## gaseous SiH3(nPr), name: propylsilane
ωB97X-D3(BJ) results
zero-point energy: 3.252 eV

## gaseous Sn(vinyl)3⁻, singlet, anion of: trivinyltin
ωB97X-D3(BJ) results
zero-point energy: 3.349 eV

## gaseous InCl2(dmp)⁻, doublet, anion of: dichloro(3-dimethylaminopropyl)indium
ωB97X-D3(BJ) results
zero-point energy: 4.605 eV

## gaseous SnH3I⁺, doublet, cation of: trihydridoiodotin
ωB97X-D3(BJ) results
zero-point energy: 0.564 eV
lowest harmonic wavenumber: 152 cm-1
highest harmonic wavenumber: 2084 cm-1